| formula | space group | system | theory | remark | result |
|---|---|---|---|---|---|
| monoclinic WO$_{3}$ | P2$_{1}$/c, no. 14 | ε$_{biax}$ = +0.8% in the (001) plane | GGA-PBEsol | doubtful | hole effective mass m$_{h}$* harmonically averaged over directions 1.754 m_0 |
| rutile SnO$_{2}$ | - | ε$_{biax}$ = -0.75% in the (110) plane | GGA-PBEsol | - | hole effective mass m$_{h}$* harmonically averaged over directions 1.377 m_0; energy relative to the unstrained structure 2.469 meV/atom; average in-plane stress (tensile positive) -3.973 GPa |